Calculated properties

Pt3Ni5Ge3Si5 (space group Cm), at 6 GPa | r2SCAN meta-GGA | near-Fermi-level density of states (DOS, window half-width ≈ 0.4 eV) 0.288 states/eV per atom
GaCo$_{2}$Sc$_{3}$ (space group P4/mmm), moments aligned ferromagnetically | BEEF-vdW | net spin moment 0.13 μB per atom
Ni3Cd (space group Pmm2) | DFT-LDA | net spin moment 0.15 μB per atom
SnNb$_{2}$Ti (space group P4$_{2}$/mmc) | PET-OMat-S (machine-learned potential) | enthalpy of formation -0.21 eV/atom
TlYSe$_{2}$ (space group R$\bar{3}$m) | PET-OMat-S (machine-learned potential) | G$_{H}$ 23.07 GPa | Young's modulus E in the Hill approximation 57.94 GPa | elastic tensor component C$_{11}$ 71.24 GPa | elastic tensor component C$_{12}$ 20.67 GPa | elastic tensor component C$_{13}$ 25.59 GPa | elastic tensor component C$_{33}$ 70.18 GPa
ZnPbTe$_{2}$ (space group P3m1) | MS2 (remark: doubtful: it includes the strain energy of another functional's geometry) | enthalpy of formation -0.23 eV/atom
AlGaAu$_{2}$Sr (space group I$\bar{4}$m2) | GGA-PBEsol | enthalpy of formation -0.62 eV/atom
CuCrV$_{2}$ (space group P4/mmm) | HSE06 hybrid DFT | near-Fermi-level density of states (DOS, window half-width ≈ 0.2 eV) 0.621 states/eV per atom | mean Fermi velocity ⟨v$_{F}$⟩ 3.669 10⁵ m/s | G$_{H}$ 75.67 GPa | Young's modulus E in the Hill approximation 203.4 GPa | elastic tensor component C$_{11}$ 332.6 GPa | elastic tensor component C$_{12}$ 144.9 GPa